{"formula": "Li₂InSn", "sg": "Fm3̄m, no. 225", "xc": "DFT (PBEsol)", "cell parameter a [angstrom]": 6.729, "ρ [g/cm³]": 5.394, "mean distance to the closest neighbouring atom [angstrom]": 2.914, "shortest Li–X distance (X in the first shell) [angstrom]": 2.914, "d_max from Li to its first coordination shell [angstrom]": 2.914}
{"formula": "HfB₂ (hafnium diboride)", "sg": "P6/mmm, no. 191", "case": "on the lattice of NbB2", "xc": "WC", "computed band-gap energy [eV]": 0.0, "measured": "unstrained HfB2 (P6/mmm): band gap = 0 eV (a metal, no gap)"}
{"formula": "LaMn₄Zn₈", "sg": "I4/mmm, no. 139", "xc": "DFT (PBEsol)", "magnetization M [μB per atom]": 0.8}
{"formula": "CaCuP", "sg": "P6₃/mmc, no. 194", "case": "-0.5% biaxial strain in the (0001) plane", "xc": "DFT (r2SCAN)", "D(E) averaged from about 0.2 eV below to about 0.2 eV above EF [states/eV per atom]": 0.115, "strain energy [meV/atom]": 0.772, "average in-plane stress (tensile positive) [GPa]": -1.095}
{"formula": "RbScTa2O6", "sg": "I-42m", "xc": "DFT (PBE)", "volume [Å^3/atom]": 13}
{"formula": "SrCdF₄", "sg": "R3̄m, no. 166", "case": "at 12 GPa", "xc": "DFT (PBEsol)", "remark": "without LO-TO splitting", "highest optical phonon frequency at Γ [cm^-1]": 386}
{"formula": "BaZrAl₄Ge₄", "sg": "P2/m, no. 10", "xc": "DFT (PBE)", "cell parameter a [angstrom]": 7.021, "b [angstrom]": 4.267, "c-axis length [angstrom]": 7.395, "ρ [g/cm³]": 4.700, "mean distance to the closest neighbouring atom [angstrom]": 2.638, "lattice angle β of the conventional cell [deg]": 90.63}
{"formula": "Fe₂Co₂PtNi", "sg": "P4mm, no. 99", "case": "+3.6% biaxial strain in the (001) plane, other dimensions held", "xc": "DFT (PBEsol)", "magnetization M [μB per atom]": 1.7}
{"formula": "ScNbO4", "sg": "P-4m2", "xc": "DFT (r2SCAN)", "remark": "doubtful: it includes the strain energy of another functional's geometry", "formation enthalpy [eV/atom]": -3.2}
{"formula": "Zr2TiSSe5", "sg": "Cm", "case": "at 1 GPa", "xc": "r²SCAN+D3(BJ)", "volume [Å^3/atom]": 23}
{"formula": "AgLiTa₂S₆", "sg": "Cmmm, no. 65", "xc": "DFT (PBEsol)", "formation enthalpy [eV/atom]": -0.7}
{"formula": "chalcopyrite-type zinc silicon phosphide", "xc": "WC", "CBM effective mass [m_e]": 0.34, "measured": "electron mass = 0.11 m_e (300 K, Hall effect)"}
{"formula": "8H-zinc(II) sulfide", "sg": "P6₃mc, no. 186", "case": "+1.5% uniaxial strain along [0001], other dimensions held", "xc": "HSE06@PBE", "computed minimum direct energy gap [eV]": 3.068, "measured": "unstrained ZnS (8H, P63mc): band gap = 3.83 eV"}
{"formula": "GeInSbTe₄", "case": "ultrathin sheet", "xc": "LAK", "remark": "doubtful", "VBM depth below vacuum [eV]": 5.4}
{"formula": "SnSiO4", "sg": "Cmmm", "case": "on the lattice of GeSiO4", "xc": "DFT (PBEsol)", "remark": "without LO-TO splitting", "highest optical phonon frequency at Γ [cm^-1]": 1019}
{"formula": "TiO₂ (titania)", "sg": "Fm3̄m, no. 225", "case": "on the lattice of ZrO2", "xc": "PET-OMat-S (machine-learned potential)", "remark": "without LO-TO splitting", "highest optical phonon frequency at Γ [cm^-1]": 418, "measured": "unstrained TiO2 (rutile, P42/mnm): highest zone-centre phonon = 24.78 THz (B2g mode, Raman scattering)"}